crystal & space group & theory & remark & result \\
\hline
ScPdAs & P63mc & r2SCAN+rVV10 & - & formation energy -1.15 eV/atom \\
Tm5Pd2Tl & P4/mmm & r2SCAN & 4f levels left out & theoretical band gap 0.00 eV \\